Relaxed structures from a DFT study of interstitial La at the 90° Shockley partial in Si (Fd-3m)

They can include metastable forms and reference structures, such as a clean host or a free molecule. Learned potentials proposed many of the starting structures, and made any amorphous part.

The defect in the dipole's cell (LaSi576, net moment 1 μB), relaxed in r2SCAN:
577
Lattice="18.8433 -18.9121 -0.0004 21.0148 18.9121 -0.0003 0 0 15.3992" pbc="T T T"
Si 16.616 -15.344 0.04
Si 16.473 -12.989 0.03
Si 23.102 -12.98 0.04
Si 18.685 -12.2 0.03
Si 25.273 -12.137 0.04
Si 11.928 -9.866 0.025
Si 25.245 -9.798 -0.002
Si 7.471 -6.657 0.042
Si 9.703 -5.797 0.04
Si 30.683 5.855 0.006
Si 32.947 6.645 0.033
Si 26.244 9.058 -0.001
Si 28.482 9.859 0.023
Si 15.177 12.169 0.047
Si 21.763 12.201 0.022
Si 17.368 12.958 0.011
Si 23.975 12.994 0.036
Si 17.297 15.296 0.025
Si 21.047 -16.149 0.073
Si 9.696 -3.381 0.062
Si 5.082 -2.751 0.092
Si 38.082 -0.406 0.089
Si 35.879 0.41 0.055
Si 35.443 2.755 0.068
Si 8.652 2.898 0.127
Si 4.373 3.577 0.087
Si 23.888 15.352 0.068
Si 19.461 16.141 0.059
Si 31.919 -2.819 0.154
Si 4.765 -0.394 0.237
Si 2.519 0.405 0.15
Si 9.095 0.619 0.524
Si 32.41 -0.557 0.693
Si 11.357 0.628 1.427
Si 15.725 -0.403 1.701
Si 24.613 0.402 1.743
Si 13.14 -3.484 1.825
Si 19.878 -3.547 1.843
Si 15.435 -2.749 1.827
Si 22.109 -2.74 1.843
Si 28.662 -0.586 1.755
Si 34.701 -0.592 1.791
Si 22.362 -0.389 1.781
Si 17.981 0.391 1.772
Si 18.262 2.74 1.829
Si 24.915 2.749 1.846
Si 11.773 2.911 1.788
Si 20.493 3.546 1.846
Si 13.984 3.598 1.812
Si 15.322 -12.22 1.948
Si 15.299 -9.847 1.922
Si 21.947 -9.848 1.921
Si 28.52 -9.789 1.879
Si 17.527 -9.058 1.915
Si 10.807 -9.041 1.949
Si 24.139 -9.041 1.918
Si 30.732 -6.771 1.884
Si 17.551 -6.697 1.879
Si 24.145 -6.703 1.887
Si 13.078 -5.865 1.877
Si 19.781 -5.905 1.877
Si 26.346 -5.934 1.875
Si 26.387 -3.605 1.856
Si 28.591 -2.903 1.884
Si 31.245 2.572 1.881
Si 27.204 3.491 1.85
Si 14.048 5.938 1.854
Si 20.616 5.904 1.878
Si 27.304 5.867 1.892
Si 29.564 6.638 1.946
Si 16.253 6.704 1.877
Si 22.847 6.698 1.887
Si 9.688 6.806 1.868
Si 16.279 9.048 1.917
Si 22.892 9.06 1.918
Si 11.9 9.822 1.878
Si 18.479 9.844 1.918
Si 25.123 9.846 1.929
Si 18.454 12.196 1.95
Si 17.759 -16.148 1.967
Si 19.943 -15.349 1.992
Si 13.103 -13.048 1.958
Si 19.802 -12.995 1.959
Si 21.996 -12.199 1.96
Si 10.823 -6.634 1.953
Si 32.921 -6.004 1.994
Si 6.319 -5.889 1.973
Si 6.253 -3.518 2.008
Si 35.07 -2.892 1.974
Si 8.472 -2.654 2.022
Si 39.092 0.408 2.029
Si 5.456 2.768 2.026
Si 34.305 3.512 1.991
Si 7.578 3.665 2.039
Si 7.513 5.997 1.971
Si 29.594 9.036 1.95
Si 25.108 12.215 1.958
Si 20.654 12.984 1.954
Si 20.568 15.336 1.98
Si 22.758 16.143 2
Si 32.892 -3.68 2.071
Si 1.468 -0.406 2.073
Si 30.732 0.287 2.118
Si 5.822 0.42 2.192
Si 8.097 -0.315 2.383
Si 12.367 -0.309 3.422
La 33.096 1.367 3.547
Si 14.656 0.402 3.601
Si 12.021 -2.653 3.741
Si 19.052 -0.408 3.704
Si 25.517 -0.408 3.729
Si 27.718 0.344 3.672
Si 21.299 0.403 3.72
Si 14.985 2.747 3.729
Si 10.775 3.763 3.737
Si 18.641 -9.843 3.845
Si 25.223 -9.825 3.849
Si 14.162 -9.065 3.84
Si 20.852 -9.054 3.842
Si 27.418 -9.049 3.809
Si 14.189 -6.683 3.805
Si 20.866 -6.699 3.809
Si 27.408 -6.731 3.801
Si 29.63 -6.058 3.805
Si 16.441 -5.913 3.799
Si 23.076 -5.9 3.808
Si 29.623 -3.755 3.805
Si 16.535 -3.55 3.759
Si 23.153 -3.548 3.779
Si 18.792 -2.759 3.765
Si 25.363 -2.763 3.776
Si 28.219 2.674 3.833
Si 21.572 2.754 3.769
Si 17.204 3.537 3.758
Si 23.824 3.547 3.779
Si 17.314 5.894 3.797
Si 23.949 5.909 3.811
Si 10.779 6.069 3.781
Si 12.995 6.75 3.782
Si 19.528 6.694 3.807
Si 26.201 6.68 3.823
Si 12.998 9.072 3.806
Si 19.569 9.051 3.84
Si 21.784 9.844 3.848
Si 21.037 -16.156 3.936
Si 16.739 -15.328 3.932
Si 16.479 -12.981 3.877
Si 23.091 -12.993 3.892
Si 18.692 -12.199 3.881
Si 25.261 -12.157 3.891
Si 11.923 -9.874 3.869
Si 7.473 -6.66 3.894
Si 9.704 -5.798 3.889
Si 9.698 -3.381 3.911
Si 5.08 -2.752 3.945
Si 38.008 -0.442 3.923
Si 35.774 0.352 3.932
Si 35.598 2.813 3.906
Si 4.363 3.567 3.942
Si 30.678 5.819 3.889
Si 32.934 6.633 3.867
Si 26.244 9.058 3.852
Si 15.199 9.831 3.852
Si 28.484 9.856 3.878
Si 15.175 12.163 3.908
Si 21.761 12.202 3.88
Si 17.354 12.979 3.886
Si 23.975 12.992 3.888
Si 17.286 15.326 3.935
Si 23.887 15.351 3.923
Si 19.464 16.121 3.916
Si 31.746 -2.852 3.972
Si 2.513 0.4 4.013
Si 8.653 2.899 3.977
Si 30.504 3.426 3.954
Si 4.762 -0.396 4.094
Si 30.995 -0.644 4.422
Si 9.098 0.62 4.373
Si 11.359 0.629 5.276
Si 28.848 -0.656 5.438
Si 15.727 -0.402 5.551
Si 17.983 0.389 5.624
Si 11.773 2.912 5.636
Si 28.519 -9.792 5.731
Si 30.729 -6.779 5.739
Si 17.544 -6.706 5.73
Si 24.137 -6.711 5.739
Si 26.339 -5.951 5.726
Si 13.079 -5.866 5.726
Si 19.774 -5.914 5.731
Si 19.868 -3.555 5.7
Si 26.365 -3.624 5.706
Si 13.142 -3.483 5.674
Si 28.569 -2.952 5.706
Si 15.437 -2.749 5.678
Si 22.096 -2.749 5.705
Si 22.311 -0.396 5.674
Si 24.533 0.411 5.671
Si 18.263 2.739 5.681
Si 24.876 2.753 5.727
Si 20.495 3.546 5.699
Si 27.154 3.511 5.75
Si 13.983 3.6 5.66
Si 14.046 5.94 5.703
Si 20.616 5.904 5.729
Si 16.252 6.703 5.727
Si 22.847 6.697 5.74
Si 9.689 6.804 5.719
Si 11.902 9.817 5.734
Si 13.089 -13.04 5.791
Si 19.798 -13 5.814
Si 15.32 -12.23 5.797
Si 21.992 -12.204 5.812
Si 15.286 -9.856 5.768
Si 21.942 -9.853 5.774
Si 17.518 -9.069 5.765
Si 10.809 -9.042 5.796
Si 24.134 -9.049 5.771
Si 10.825 -6.636 5.801
Si 32.903 -5.956 5.819
Si 6.321 -5.891 5.824
Si 34.989 -2.766 5.837
Si 34.213 3.492 5.818
Si 27.3 5.88 5.758
Si 7.513 5.995 5.822
Si 29.568 6.635 5.813
Si 16.278 9.045 5.77
Si 29.597 9.036 5.808
Si 22.893 9.059 5.77
Si 18.476 9.845 5.769
Si 25.124 9.846 5.781
Si 18.449 12.197 5.807
Si 25.11 12.215 5.809
Si 20.646 12.992 5.809
Si 17.775 -16.151 5.875
Si 19.955 -15.352 5.87
Si 32.838 -3.614 5.887
Si 6.255 -3.519 5.857
Si 8.474 -2.654 5.871
Si 1.42 -0.409 5.913
Si 34.595 -0.421 5.914
Si 39.017 0.397 5.883
Si 31.882 2.706 5.913
Si 5.456 2.768 5.879
Si 7.579 3.664 5.89
Si 20.56 15.347 5.85
Si 22.753 16.146 5.854
Si 5.829 0.421 6.04
Si 8.102 -0.315 6.232
Si 32.212 0.283 6.25
Si 12.368 -0.309 7.272
Si 27.957 0.313 7.419
Si 25.676 -0.405 7.531
Si 14.655 0.403 7.45
Si 29.629 -3.742 7.643
Si 16.533 -3.551 7.612
Si 23.169 -3.54 7.633
Si 18.788 -2.761 7.622
Si 25.387 -2.751 7.626
Si 12.022 -2.653 7.59
Si 19.032 -0.408 7.571
Si 21.269 0.406 7.599
Si 14.981 2.749 7.578
Si 28.332 2.661 7.624
Si 21.558 2.756 7.633
Si 17.199 3.536 7.606
Si 10.778 3.763 7.588
Si 17.312 5.892 7.646
Si 10.78 6.068 7.632
Si 12.997 6.747 7.634
Si 16.459 -13 7.729
Si 23.094 -12.992 7.744
Si 18.675 -12.211 7.729
Si 25.263 -12.155 7.742
Si 11.926 -9.87 7.717
Si 18.634 -9.851 7.696
Si 25.226 -9.823 7.7
Si 14.163 -9.064 7.691
Si 20.848 -9.057 7.694
Si 27.422 -9.046 7.661
Si 7.475 -6.659 7.745
Si 14.189 -6.682 7.656
Si 20.869 -6.699 7.661
Si 27.416 -6.727 7.653
Si 29.636 -6.046 7.657
Si 16.44 -5.914 7.651
Si 23.081 -5.896 7.661
Si 9.706 -5.799 7.739
Si 23.808 3.555 7.652
Si 30.701 5.802 7.744
Si 23.946 5.915 7.668
Si 32.948 6.638 7.726
Si 19.526 6.694 7.655
Si 26.199 6.689 7.683
Si 12.999 9.068 7.659
Si 19.568 9.051 7.688
Si 26.244 9.064 7.707
Si 15.192 9.849 7.692
Si 21.782 9.846 7.696
Si 28.486 9.857 7.732
Si 15.159 12.188 7.738
Si 21.761 12.205 7.727
Si 17.339 13.002 7.726
Si 23.974 12.996 7.736
Si 21.052 -16.153 7.797
Si 16.57 -15.358 7.755
Si 9.699 -3.382 7.76
Si 31.759 -2.865 7.838
Si 5.082 -2.75 7.791
Si 37.941 -0.402 7.807
Si 2.505 0.401 7.842
Si 35.67 0.39 7.83
Si 35.368 2.744 7.767
Si 8.656 2.899 7.827
Si 30.669 3.389 7.813
Si 4.375 3.57 7.801
Si 17.244 15.355 7.762
Si 23.889 15.354 7.771
Si 19.425 16.155 7.765
Si 4.757 -0.395 7.931
Si 9.101 0.621 8.223
Si 31.271 -0.598 8.286
Si 11.361 0.63 9.127
Si 29.019 -0.603 9.258
Si 15.717 -0.403 9.406
Si 13.139 -3.484 9.525
Si 28.63 -2.892 9.548
Si 15.433 -2.75 9.528
Si 22.376 -0.391 9.503
Si 17.968 0.39 9.484
Si 24.632 0.401 9.477
Si 18.249 2.74 9.532
Si 11.775 2.913 9.488
Si 20.474 3.549 9.549
Si 13.984 3.603 9.512
Si 15.292 -9.849 9.621
Si 21.947 -9.846 9.623
Si 28.522 -9.79 9.583
Si 17.523 -9.063 9.616
Si 10.811 -9.043 9.647
Si 24.142 -9.037 9.62
Si 30.735 -6.775 9.591
Si 17.55 -6.7 9.581
Si 24.157 -6.695 9.589
Si 13.078 -5.866 9.576
Si 19.781 -5.907 9.582
Si 26.362 -5.924 9.576
Si 26.416 -3.588 9.553
Si 19.88 -3.549 9.551
Si 22.113 -2.741 9.555
Si 24.934 2.747 9.555
Si 27.239 3.486 9.564
Si 14.046 5.943 9.556
Si 20.611 5.905 9.578
Si 27.319 5.865 9.595
Si 16.25 6.709 9.572
Si 22.841 6.704 9.59
Si 9.691 6.806 9.57
Si 16.276 9.054 9.609
Si 22.89 9.064 9.619
Si 11.904 9.82 9.585
Si 18.475 9.851 9.612
Si 25.119 9.854 9.63
Si 18.446 12.204 9.641
Si 17.711 -16.144 9.688
Si 19.91 -15.35 9.698
Si 13.092 -13.026 9.661
Si 19.796 -12.996 9.66
Si 15.321 -12.22 9.65
Si 21.992 -12.199 9.66
Si 10.824 -6.636 9.651
Si 32.913 -5.964 9.675
Si 6.319 -5.883 9.67
Si 32.854 -3.629 9.748
Si 6.255 -3.513 9.704
Si 34.994 -2.76 9.698
Si 8.475 -2.654 9.72
Si 39.056 0.41 9.71
Si 31.961 2.651 9.733
Si 5.468 2.769 9.73
Si 34.184 3.518 9.685
Si 7.588 3.667 9.742
Si 7.515 5.997 9.673
Si 29.581 6.624 9.664
Si 29.602 9.029 9.655
Si 25.108 12.221 9.657
Si 20.644 12.998 9.651
Si 20.552 15.353 9.68
Si 22.747 16.149 9.695
Si 1.442 -0.401 9.752
Si 34.631 -0.412 9.796
Si 5.827 0.42 9.882
Si 8.101 -0.315 10.077
Si 32.358 0.321 10.118
Si 12.363 -0.31 11.123
Si 28.024 0.321 11.25
Si 14.647 0.403 11.303
Si 12.02 -2.654 11.44
Si 19.054 -0.408 11.41
Si 25.731 -0.393 11.374
Si 21.304 0.402 11.427
Si 14.98 2.748 11.43
Si 10.781 3.765 11.44
Si 18.642 -9.843 11.546
Si 25.231 -9.816 11.549
Si 14.165 -9.059 11.543
Si 20.856 -9.048 11.543
Si 27.427 -9.036 11.51
Si 14.19 -6.678 11.506
Si 20.881 -6.691 11.511
Si 27.429 -6.716 11.503
Si 29.648 -6.029 11.508
Si 16.442 -5.911 11.5
Si 23.096 -5.885 11.51
Si 29.656 -3.722 11.493
Si 16.535 -3.548 11.46
Si 23.193 -3.529 11.481
Si 18.792 -2.758 11.468
Si 25.418 -2.737 11.473
Si 28.368 2.663 11.48
Si 21.563 2.755 11.462
Si 17.196 3.541 11.459
Si 23.811 3.549 11.465
Si 17.31 5.898 11.494
Si 23.947 5.91 11.506
Si 10.781 6.071 11.484
Si 19.525 6.695 11.503
Si 26.201 6.683 11.516
Si 12.996 6.756 11.488
Si 19.568 9.05 11.53
Si 12.998 9.08 11.515
Si 26.244 9.061 11.547
Si 15.199 9.841 11.541
Si 21.781 9.849 11.545
Si 21.037 -16.15 11.623
Si 16.577 -15.346 11.611
Si 16.469 -12.988 11.58
Si 23.095 -12.988 11.591
Si 18.683 -12.201 11.579
Si 25.265 -12.15 11.591
Si 11.927 -9.862 11.573
Si 7.471 -6.652 11.588
Si 9.705 -5.798 11.588
Si 9.698 -3.382 11.611
Si 5.08 -2.749 11.639
Si 38.027 -0.394 11.642
Si 35.799 0.421 11.623
Si 35.377 2.765 11.62
Si 30.723 3.368 11.622
Si 4.365 3.572 11.636
Si 30.712 5.79 11.596
Si 32.947 6.652 11.585
Si 28.482 9.867 11.568
Si 15.177 12.174 11.584
Si 21.76 12.207 11.571
Si 17.355 12.993 11.571
Si 23.973 12.998 11.584
Si 17.272 15.343 11.6
Si 23.886 15.356 11.615
Si 19.447 16.155 11.608
Si 31.79 -2.865 11.705
Si 2.518 0.405 11.686
Si 8.659 2.901 11.679
Si 4.765 -0.392 11.779
Si 9.096 0.621 12.072
Si 31.376 -0.59 12.176
Si 11.356 0.628 12.978
Si 29.097 -0.58 13.101
Si 15.723 -0.401 13.25
Si 22.383 -0.392 13.347
Si 17.977 0.392 13.32
Si 24.643 0.4 13.308
Si 11.774 2.91 13.339
Si 28.526 -9.781 13.433
Si 17.552 -6.697 13.429
Si 24.17 -6.684 13.439
Si 13.079 -5.864 13.427
Si 19.783 -5.905 13.428
Si 26.377 -5.907 13.426
Si 26.442 -3.571 13.405
Si 13.14 -3.483 13.374
Si 19.883 -3.547 13.395
Si 28.659 -2.858 13.396
Si 15.434 -2.748 13.376
Si 22.115 -2.74 13.396
Si 18.26 2.742 13.378
Si 24.897 2.75 13.378
Si 20.492 3.548 13.393
Si 27.17 3.493 13.363
Si 13.983 3.599 13.363
Si 14.047 5.938 13.404
Si 20.614 5.906 13.425
Si 27.306 5.87 13.434
Si 16.251 6.706 13.425
Si 22.845 6.699 13.434
Si 9.692 6.813 13.421
Si 11.903 9.843 13.442
Si 17.748 -16.141 13.526
Si 19.935 -15.343 13.539
Si 13.107 -13.015 13.512
Si 19.803 -12.989 13.509
Si 15.331 -12.208 13.501
Si 21.998 -12.191 13.509
Si 15.296 -9.841 13.472
Si 21.955 -9.838 13.473
Si 17.527 -9.058 13.465
Si 10.81 -9.038 13.5
Si 24.15 -9.027 13.469
Si 30.741 -6.744 13.451
Si 10.824 -6.633 13.503
Si 32.937 -5.979 13.523
Si 6.319 -5.887 13.52
Si 35.039 -2.765 13.528
Si 7.516 6.001 13.521
Si 29.563 6.659 13.48
Si 16.278 9.05 13.462
Si 22.891 9.06 13.465
Si 29.594 9.051 13.49
Si 18.481 9.837 13.459
Si 25.122 9.847 13.476
Si 18.458 12.183 13.482
Si 25.108 12.217 13.505
Si 20.651 12.993 13.5
Si 20.563 15.347 13.526
Si 22.757 16.148 13.545
Si 32.906 -3.652 13.592
Si 6.252 -3.516 13.554
Si 8.472 -2.654 13.57
Si 1.472 -0.401 13.604
Si 34.81 -0.394 13.556
Si 39.102 0.415 13.56
Si 31.984 2.674 13.584
Si 5.458 2.771 13.572
Si 34.208 3.531 13.559
Si 7.581 3.669 13.588
Si 5.824 0.422 13.735
Si 8.098 -0.315 13.929
Si 32.601 0.376 13.91
Si 12.366 -0.31 14.972
Si 28.044 0.326 15.09
Si 25.735 -0.4 15.211
Si 14.654 0.402 15.15
Si 16.443 -5.91 15.349
Si 16.536 -3.547 15.307
Si 23.184 -3.532 15.324
Si 18.792 -2.757 15.313
Si 12.02 -2.653 15.291
Si 25.406 -2.742 15.315
Si 19.048 -0.405 15.251
Si 21.292 0.406 15.263
Si 14.985 2.747 15.279
Si 28.267 2.691 15.271
Si 21.571 2.755 15.316
Si 17.203 3.538 15.307
Si 23.825 3.548 15.32
Si 30.523 3.476 15.299
Si 10.775 3.761 15.288
Si 17.313 5.895 15.345
Si 10.78 6.067 15.331
Si 12.996 6.747 15.333
Si 18.642 -9.842 15.395
Si 14.167 -9.059 15.394
Si 20.855 -9.049 15.391
Si 27.445 -9.005 15.359
Si 14.191 -6.679 15.356
Si 20.877 -6.692 15.357
Si 27.461 -6.672 15.355
Si 23.09 -5.887 15.356
Si 29.682 -5.929 15.366
Si 29.714 -3.583 15.367
Si 23.947 5.909 15.356
Si 19.528 6.694 15.355
Si 26.2 6.679 15.366
Si 13 9.069 15.357
Si 19.569 9.051 15.386
Si 15.199 9.836 15.396
Si 21.784 9.843 15.394
